Calculated properties

* CaCdF4 (space group Cmmm), on the lattice of CaZnF4: PBE0 theoretical band gap 7.74 eV
* Ga5P2As3 (space group I-4m2), -1.6% biaxial strain in the (001) plane: LDA (remark: doubtful) electron effective mass 0.07 electron masses